DFT-r2SCAN gives wurtzite ZnO with Sr on 4.17% of the cation sites (stress-free, one quasi-random Zn46Sr2O48 cell, lowest unconstrained path found for polarization reversal in 48 formula units) (remark: not checked against measurements) an activation barrier for ferroelectric switching of 54.3 meV per formula unit.

r2SCAN+rVV10 gives tin-doped HfO2 in the polar Pca2_1 phase, Sn on 18.8% of cation sites (zero stress, single Hf26Sn6O64 SQS, homogeneous polarization switching via Pbcm, O ions crossing the cation planes) (remark: not checked against measurements) an activation barrier for ferroelectric switching of 163.5 meV per formula unit, an end-point energy difference of the switching path (final minus initial) at fixed dopant arrangement of 1.0 meV per formula unit and a half of the polarisation reversal 2P_s along the c-axis of 73.4 μC/cm2.

DFT-PBEsol gives wurtzite Al0.83Sc0.17N with In on 8.33% of the cation sites (stress-free, one quasi-random Al36Sc8In4N48 cell, lowest unconstrained path found for polarization reversal in 48 formula units) (remark: not checked against measurements) an activation barrier for ferroelectric switching of 77.2 meV per formula unit.

r2SCAN+rVV10 gives polar orthorhombic ZrO2 with both Ge substitution (3.12% of cation sites) and uncompensated O-site vacancies (3.12% of O sites) (unstressed, one Zr31GeO62 SQS, uniform polarization inversion, polar → tetragonal → reversed polar) (remark: not checked against measurements) an activation barrier for ferroelectric switching of 33.5 meV per formula unit, an end-point energy difference of the switching path (final minus initial) at fixed dopant arrangement of 27.2 meV per formula unit and a half of the polarisation reversal 2P_s along the c-axis of 47.3 μC/cm2.

DFT (LDA) predicts that wurtzite GaN with Sc on 33.3% of the cation sites ((0001) film at +3% biaxial strain, one quasi-random Ga32Sc16N48 cell, lowest unconstrained path found for polarization reversal in 48 formula units) (remark: not checked against measurements) has an activation barrier for ferroelectric switching of 61.0 meV per formula unit.

DFT-r2SCAN gives germanium-doped Hf0.5Zr0.5O2 in the polar Pca2_1 phase, Ge on 6.25% of cation sites ((111) thin film, in-plane biaxial strain -1%, one Hf15Zr15Ge2O64 quasirandom supercell, homogeneous ferroelectric switching along the polar/spacer layer-exchange path) (remark: not checked against measurements) an activation barrier for ferroelectric switching of 28.5 meV per formula unit, an end-point energy difference of the switching path (final minus initial) at fixed dopant arrangement of -0.2 meV per formula unit and a half of the polarisation reversal 2P_s along the c-axis of 43.5 μC/cm2.

DFT-PBEsol predicts that polar orthorhombic (Pca21) HfO2 with Sm on 12.5% of the cation sites and compensating vacancies on 3.12% of the O sites (no applied stress, Hf28Sm4O62 quasirandom supercell (one configuration), homogeneous reversal via polar-spacer layer interchange) (remark: not checked against measurements) has an activation barrier for ferroelectric switching of 48.4 meV per formula unit, an end-point energy difference of the switching path (final minus initial) at fixed dopant arrangement of 46.2 meV per formula unit and a half of the polarisation reversal 2P_s along the c-axis of 42.0 μC/cm2.

DFT-r2SCAN gives polar orthorhombic (Pca21) HfO2 with Mg on 3.12% of the cation sites and compensating vacancies on 1.56% of the O sites ((001) film at +1% biaxial strain, one quasi-random Hf31MgO63 cell, lowest unconstrained path found for polarization reversal in 32 formula units) (remark: not checked against measurements; the path passes a structure below both polar states) an activation barrier for ferroelectric switching of 34.7 meV per formula unit.

DFT-r2SCAN gives Y,Sc-codoped polar orthorhombic (Pca2_1) Hf0.5Zr0.5O2 with Y on 3.12% and Sc on 3.12% of the cation sites and compensating vacancies on 1.56% of the O sites (zero external stress, single Hf15Zr15YScO63 SQS cell, lowest-lying free (unconstrained) switching path found, 32-f.u. cell) (remark: not checked against measurements) an activation barrier for ferroelectric switching of 43.3 meV per formula unit.

DFT (LDA) gives HfO2:(Ga,Nb) in the polar Pca2₁ phase, on 12.5% and 12.5% of cation sites respectively (unstressed, one Hf24Ga4Nb4O64 SQS, uniform polarization inversion, polar → tetragonal → reversed polar) (remark: not checked against measurements; the tetragonal structure is distorted) an activation barrier for ferroelectric switching of 28.0 meV per formula unit, an end-point energy difference of the switching path (final minus initial) at fixed dopant arrangement of -6.0 meV per formula unit and a half of the polarisation reversal 2P_s along the c-axis of 49.2 μC/cm2.

DFT-r2SCAN gives cerium-doped ZrO2 in the polar Pca2_1 phase, Ce on 6.25% of cation sites ((001) thin film, in-plane biaxial strain 0%, one Zr30Ce2O64 quasirandom supercell, homogeneous ferroelectric switching along the polar/spacer layer-exchange path) (remark: not checked against measurements) an activation barrier for ferroelectric switching of 32.8 meV per formula unit, an end-point energy difference of the switching path (final minus initial) at fixed dopant arrangement of 0.0 meV per formula unit and a half of the polarisation reversal 2P_s along the c-axis of 48.7 μC/cm2.

r2SCAN+rVV10 gives HfO2:(La,Ta) in the polar Pca2₁ phase, on 12.5% and 12.5% of cation sites respectively (zero stress, single Hf24La4Ta4O64 SQS, homogeneous polarization switching via Pbcm, O ions crossing the cation planes) (remark: not checked against measurements; the polar phase is strongly distorted) an activation barrier for ferroelectric switching of 136.5 meV per formula unit, an end-point energy difference of the switching path (final minus initial) at fixed dopant arrangement of 2.1 meV per formula unit and a half of the polarisation reversal 2P_s along the c-axis of 77.2 μC/cm2.

HSE06 on r2SCAN+rVV10 geometries predicts that wurtzite AlN alloyed with In at 16.7% of the cation sites ((0001) film, equibiaxial strain -2%, one SQS realization (Al40In8N48), lowest unconstrained path found for polarization switching in 48 f.u.) (remark: not checked against measurements) has an activation barrier for ferroelectric switching of 102.9 meV per formula unit.

DFT (LDA) gives wurtzite AlN with In on 33.3% of the cation sites ((0001) film at -3% biaxial strain, one quasi-random Al32In16N48 cell, lowest unconstrained path found for polarization reversal in 48 formula units) (remark: not checked against measurements) an activation barrier for ferroelectric switching of 105.4 meV per formula unit.

r2SCAN+rVV10 predicts that Si-doped polar orthorhombic (Pca2_1) ZrO2 with Si on 6.25% of cation sites, the dopants filling adjacent cation planes normal to the polar phase's c axis in turn (polar–spacer layer exchange pathway, uniform ferroelectric switching in a Zr30Si2O64 supercell at zero stress) (remark: not checked against measurements) has an activation barrier for ferroelectric switching of 8.1 meV per formula unit, an end-point energy difference of the switching path (final minus initial) at fixed dopant arrangement of -29.3 meV per formula unit and a half of the polarisation reversal 2P_s along the c-axis of 40.4 μC/cm2.

DFT (LDA) predicts that HfO2:(Y,Ta) in the polar Pca2₁ phase, on 6.25% and 6.25% of cation sites respectively (no applied stress, Hf28Y2Ta2O64 quasirandom supercell (one configuration), homogeneous reversal via polar-spacer layer interchange) (remark: not checked against measurements; another path to the same state is lower) has an activation barrier for ferroelectric switching of 125.3 meV per formula unit.

DFT-PBEsol predicts that polar orthorhombic (Pca21) ZrO2 with Mg on 3.12% of the cation sites and compensating vacancies on 1.56% of the O sites ((001) film at 0% biaxial strain, one quasi-random Zr31MgO63 cell, uniform polarization reversal with oxygen crossing the cation planes, through Pbcm) (remark: not checked against measurements) has an activation barrier for ferroelectric switching of 131.5 meV per formula unit, an end-point energy difference of the switching path (final minus initial) at fixed dopant arrangement of 0.0 meV per formula unit and a half of the polarisation reversal 2P_s along the c-axis of 65.4 μC/cm2.

DFT (LDA) gives Mg-Ta co-doped wurtzite AlN with 25% Mg and 12.5% Ta on the cation sites ((0001) film, equibiaxial strain 0%, one SQS realization (Al30Mg12Ta6N48), lowest unconstrained path found for polarization switching in 48 f.u.) (remark: not checked against measurements) an activation barrier for ferroelectric switching of 62.1 meV per formula unit.

r2SCAN+rVV10 predicts that polar orthorhombic (Pca21) ZrO2 with Ba on 3.12% of the cation sites and compensating vacancies on 1.56% of the O sites ((001) thin film, in-plane biaxial strain -2%, one Zr31BaO63 quasirandom supercell, homogeneous ferroelectric switching along the polar/spacer layer-exchange path) (remark: not checked against measurements) has an activation barrier for ferroelectric switching of 66.5 meV per formula unit, an end-point energy difference of the switching path (final minus initial) at fixed dopant arrangement of 38.9 meV per formula unit and a half of the polarisation reversal 2P_s along the c-axis of 55.5 μC/cm2.

DFT-PBEsol gives germanium-doped ZrO2 in the polar Pca2_1 phase, Ge on 6.25% of cation sites (film orientation (001), biaxial strain -1%, one Zr30Ge2O64 SQS, switching path: uniform, via tetragonal) (remark: not checked against measurements) an activation barrier for ferroelectric switching of 24.8 meV per formula unit, an end-point energy difference of the switching path (final minus initial) at fixed dopant arrangement of 9.5 meV per formula unit and a half of the polarisation reversal 2P_s along the c-axis of 48.9 μC/cm2.

HSE06 on r2SCAN+rVV10 geometries gives polar orthorhombic (Pca21) ZrO2 with Zn on 9.38% of the cation sites and compensating vacancies on 4.69% of the O sites (stress-free, one quasi-random Zr29Zn3O61 cell, lowest unconstrained path found for polarization reversal in 32 formula units) (remark: not checked against measurements) an activation barrier for ferroelectric switching of 46.9 meV per formula unit.

HSE06 on r2SCAN+rVV10 geometries predicts that wurtzite AlN alloyed with B at 4.17% of the cation sites ((0001) film, equibiaxial strain +2%, one SQS realization (Al46B2N48), lowest unconstrained path found for polarization switching in 48 f.u.) (remark: not checked against measurements) has an activation barrier for ferroelectric switching of 76.8 meV per formula unit.

HSE06 on r2SCAN+rVV10 geometries gives wurtzite Al0.67Sc0.33N alloyed with In at 4.17% of the cation sites (zero external stress, single Al30Sc16In2N48 SQS cell, lowest-lying free (unconstrained) switching path found, 48-f.u. cell) (remark: not checked against measurements) an activation barrier for ferroelectric switching of 63.6 meV per formula unit.

DFT-PBEsol predicts that polar orthorhombic (Pca21) ZrO2 with Al on 6.25% of the cation sites and compensating vacancies on 1.56% of the O sites ((001) thin film, in-plane biaxial strain +1%, one Zr30Al2O63 quasirandom supercell, homogeneous ferroelectric switching along the polar/spacer layer-exchange path) (remark: not checked against measurements) has an activation barrier for ferroelectric switching of 16.4 meV per formula unit, an end-point energy difference of the switching path (final minus initial) at fixed dopant arrangement of 15.3 meV per formula unit and a half of the polarisation reversal 2P_s along the c-axis of 37.8 μC/cm2.